Computed values

Q: What does ωB97X-D3(BJ) give for the gas-phase oxidative addition of GeH₄ to Ir(acac)(CO)₂ to give IrH(GeH₃)(acac)(CO)₂ (acac: acetylacetonate)?
A: The net atomic charge of Ir in the product from Hirshfeld population analysis is 0.13 e.